PBE+D3 gives a Sn-on-Al substitution (site 5 of 5) in InAl5N6 (#8) (1-in-15 replacement) (remark: doubtful: it includes the strain energy of another functional's geometry) a substitution energy of 5.20 eV.